## Ag3 Cu3 Ga2 (space group No. 47)
optB86b-vdW results
D(E) averaged from about 0.2 eV below to about 0.2 eV above EF: 0.308 states/eV per atom